compound, space group, system, functional, remark, result
ordered Hf0.5Zr0.5O2, Pc, "La_{Zr}, spin magnetic moments of 1 and 0 μB in charge states 0 and -1, respectively", r2SCAN + one-dimensional multiphonon theory with HSE06 coupling, "the same atoms are lower as another defect; the host also self-traps holes; from an extrapolated curve; such values missed their lab check badly, and real capture can be far faster", "direct multiphonon hole capture cross-section at 300 K, charge state -1 2.3e-15 cm²"
Ta, Im-3m, "interstitial F at the 1/2⟨111⟩ screw dislocation, Burgers vector 1/2⟨111⟩, line along ⟨111⟩, one defect per 8.5 Å of line", DFT-PBEsol, -, "shortest interatomic distance to F at the core 2.13 Å; Löwdin Q(F), core site -0.28 e; distance of the lowest-energy site from the dislocation core centre 2.1 Å; percentage excess in Voronoi volume at its preferred site in the pristine core 1.6 %"
Pca2_1 Hf0.5Zr0.5O2(111) ferroelectric capacitor with Rh(111) electrodes under short-circuit boundary conditions, -, "6 cation planes thick, ordered alloy, fcc Rh strained to fit the film, abrupt single-domain model, polarization counted from cubic fluorite, with 1/2 N added for each outermost cation at its top interface, polarized away from the top interface", RPBE on r2SCAN+rVV10 geometries, not checked against measurements; includes any change in the interface's reconstruction, "uncorrected N incorporation energy at the stoichiometric interface, referenced to N2 at 0 K 0.47 eV per N added"
a parallel bilayer of MgBr2 on GaSe in AbbA CaB stacking, -, "sites lettered from the bottom, anions in capitals, strained to a common lattice", optB86b-vdW, not checked against measurements, electrostatic potential difference (vacuum above minus vacuum below) 128.0 mV; rigid-layer shear mode frequency 13.8 cm^-1; interlayer breathing frequency ωLB in the rigid-layer model 28.0 cm^-1
OH-terminated α-cristobalite SiO2(101) bearing 4.9 single Si–OH groups per square nanometer, -, "Sb atom (in C3H9ClSbSeSi; bonded to Cl and Se, and to O of the surface) of the adsorbed product of the step O-SbCl2* + Se(SiMe3)2 → O-SbCl(Se(SiMe3))* + SiMe3Cl (earlier: SbCl3 binds at O-H and loses Cl as HCl), adsorbed at an areal density of 0.61/nm²", r2SCAN on r2SCAN+rVV10 geometries, the product may have lower forms, ground-state Bader charge of Sb 1.61 e
(2×1)-reconstructed Si0.5Ge0.5(100) with each dimer atom capped by a single Cl, -, "Si atom (in SiH3; bonded to 3 H, and to Ge of the surface) of reacted Si2H6 (split into ClH3Si (with Cl from the slab, with no bond to the surface) and SiH3 (on Ge)), adsorbed at an areal density of 0.82/nm²", r2SCAN+rVV10, one random arrangement of the alloy; other products may be lower, silicon–hydrogen bond length 1.48 Å; Si–Ge(surf) bond length 2.39 Å; perpendicular height above the outermost heavy atom of the adsorbate-free substrate 0.4 Å
gas-phase addition MoO2(acac)2 + N2H4 → MoO(NH2NH)(acac)2(OH), -, acac: acetylacetonate, transition-state theory with Eckart tunneling on PW6B95-D3(BJ)//ωB97X-D3(BJ), "not checked against measurements; part of the path wasn't followed, so the barrier may be higher; may be far slower at low pressure", log10(k∞/cm³ molecule⁻¹ s⁻¹) at 100 °C -30.2; log10(k∞/cm³ molecule⁻¹ s⁻¹) at 200 °C -27.2; log10(k∞/cm³ molecule⁻¹ s⁻¹) at 300 °C -25.1; log10(k∞/cm³ molecule⁻¹ s⁻¹) at 400 °C -23.6
"hydroxylated (-111) surface of monoclinic HfO2, bearing 2.3 terminal and 2.3 bridging OH groups per square nanometre", -, "reaction O-H* + VO(OiPr)3 → O-VO(OiPr)2* + iPrOH (first ligand exchange), surface supercell of 1.31 nm²", ωB97M-V//r2SCAN+rVV10, r2SCAN+rVV10 missed its lab check on barriers; includes a rearrangement after desorption, overall kinetic barrier for reaction and desorption (largest cumulative climb between any state and a later one) 0.56 eV